We ran hybrid DFT (HSE06) on Pd2Se3 (Cmcm, #63) and found that its absorption edge at α = 10 μm⁻¹ is 1.707 eV, its reflectivity R(λ = 589 nm) is 41.11 %, its n at 589 nm is 4.210, its extinction coefficient at 589 nm is 1.205, its n at 193 nm is 1.690 and its extinction coefficient at 193 nm is 1.630.
We ran hybrid DFT (HSE06) on ordered AlP0.125As0.625Sb0.25 (R3m, #160) ((11-20) biaxial strain, ε = -1%) and found that its atomic volume is 23.7 Å³ per atom.